HSE06 hybrid DFT predicts that MgGa3OS4Cl in P-3m1, No. 164 has a calculated band gap Eg of 2.32 eV. r2SCAN meta-GGA predicts that NbSiAs(0 0 1) surface in P4/nmm, No. 129 has a surface energy per unit area of 0.93 J m⁻².